[rev-vdW-DF2] HI adsorbed on Ru(0001) precovered with 9.8 CO per nm², 1.02 nm² cell: q_ads (Bader) = 0.34 e, work-function difference between the surface with and without the adsorbate = -0.54 eV, highest unscaled harmonic adsorbate frequency ω_max = 1858 cm-1
[rev-vdW-DF2] Rh(100) with adsorbed cyclo-C(C)CHCHCHCH: q_ads (Bader) = -0.52 e, work-function difference between the surface with and without the adsorbate, one adsorbate per 1.16 nm² = -0.63 eV, highest unscaled harmonic adsorbate frequency ω_max = 3070 cm-1
[rev-vdW-DF2] HCO(ad) on an Ir(111) slab preloaded with 1.9 C5H4Et groups per nm², 1.61 nm² cell: q_ads (Bader) = -0.36 e, work-function difference between the surface with and without the adsorbate = -0.02 eV, highest unscaled harmonic adsorbate frequency ω_max = 2825 cm-1